Simulation summary

a Si vacancy near the interface of HfO2/SiO2 on Si0.75Ge0.25(001) strained to Si (3.1 Å into the Si0.75Ge0.25 from interface 1, the upper (001) face of Si0.75Ge0.25 against SiO2) was studied in HISS (remark: one site in one model; shallow levels aren't counted; the defect moves or rebonds away from this site), where its lowest-energy charge state over the entire Si₀.₇₅Ge₀.₂₅ bandgap equals -4 e.
an O vacancy near the SiO₂/Si₀.₇₅Ge₀.₂₅(001) interface, with Si₀.₇₅Ge₀.₂₅ strained to Si (at a depth of 2.7 Å in amorphous SiO₂ from interface 1, 2-fold coordinated by Si) was studied in TASK (remark: one site in one model; shallow levels aren't counted), where its lowest-energy charge state over the entire Si₀.₇₅Ge₀.₂₅ bandgap equals 0.00 e.